DFT results

monoclinic NbV₆Mo₂ in C2/m; r²SCAN; density of states at the Fermi level 1.20 per eV per atom
tetragonal La₂Pt₃Ge₄Si in P4̄m2; r²SCAN; density of states at the Fermi level 0.35 per eV per atom
tetragonal Rh₂InGa₂ in P4/mbm; r²SCAN; density of states at the Fermi level 0.26 per eV per atom
trigonal SrMgCu₂Zn₂ in P3̄m1; r²SCAN; density of states at the Fermi level 0.41 per eV per atom
La3Ni2Ge4 in C2/m; r²SCAN; density of states at the Fermi level 0.57 per eV per atom
hexagonal Co₂Al₅ in P6₃/mmc; r²SCAN; density of states at the Fermi level 0.12 per eV per atom
Mn3Ir in P21/m; r²SCAN; density of states at the Fermi level 0.54 per eV per atom
rhombohedral Y₂FeB in R3m; r²SCAN+rVV10; density of states at the Fermi level 0.59 per eV per atom
hexagonal ScTi₂ in P6̄2m; r²SCAN; density of states at the Fermi level 0.69 per eV per atom
MnAg3Au12 in P4/mmm; r²SCAN; density of states at the Fermi level 0.27 per eV per atom
tetragonal Y₂IrPd₃Ge₄ in P4mm; r²SCAN; density of states at the Fermi level 0.48 per eV per atom
Ta5GaGe2 in I4/mcm; r²SCAN; density of states at the Fermi level 0.17 per eV per atom
HfTa4Nb2 in Ama2; r²SCAN; density of states at the Fermi level 0.64 per eV per atom
cubic Ti₃AuC in Pm3̄m; r²SCAN; density of states at the Fermi level 0.38 per eV per atom
pyrite-type MnTe₂ in Pa3̄; r²SCAN+rVV10; density of states at the Fermi level 0.053 per eV per atom
orthorhombic La₂GaSe in Cmcm; r²SCAN+rVV10; density of states at the Fermi level 0.56 per eV per atom
monoclinic NiRhZn₄ in C2/m; r²SCAN; density of states at the Fermi level 0.32 per eV per atom
monoclinic SrAuSn₂ in P2₁/m; r²SCAN; density of states at the Fermi level 0.30 per eV per atom
rhombohedral YHfZr₂N₄ in R3m; r²SCAN; density of states at the Fermi level 0.29 per eV per atom
rhombohedral Sc₄AgInGa₂ in R3̄m; r²SCAN; density of states at the Fermi level 0.72 per eV per atom
Fe3Co in P-1; r²SCAN; density of states at the Fermi level 0.32 per eV per atom
monoclinic Y₄Bi₂PTe in P2/m; r²SCAN+rVV10; density of states at the Fermi level 0.27 per eV per atom
Ca4Mg2Ag5 in Ibam; r²SCAN; density of states at the Fermi level 0.52 per eV per atom
ZrCo2Pt in P4/mmm; r²SCAN; density of states at the Fermi level 0.53 per eV per atom
monoclinic MgIn₃Ga₄ in C2/m; r²SCAN; density of states at the Fermi level 0.40 per eV per atom
Sr8Ag2In in C2/m; r²SCAN; density of states at the Fermi level 0.69 per eV per atom
monoclinic Y₂Pd₉Sb₃ in C2/c; r²SCAN; density of states at the Fermi level 0.38 per eV per atom
rhombohedral NiIr in R3̄m; r²SCAN; density of states at the Fermi level 1.08 per eV per atom
monoclinic La₂CuGe in P2₁/m; r²SCAN; density of states at the Fermi level 0.77 per eV per atom
Ti6NiPd5 in C2/m; r²SCAN; density of states at the Fermi level 0.81 per eV per atom
monoclinic BaGaSn₂ in P2₁/m; r²SCAN; density of states at the Fermi level 0.25 per eV per atom
tetragonal Ni₅SnSb in P4/mmm; r²SCAN; density of states at the Fermi level 0.50 per eV per atom